Computed values

## gas-phase dissociative ionization e⁻ + SiCl2(SMe) → SiCl(SMe) + Cl⁺ + 2 e⁻
ωB97M-V//ωB97X-D3(BJ) results
remark: not checked against measurements
0 K thermochemical threshold energy: 15.71 eV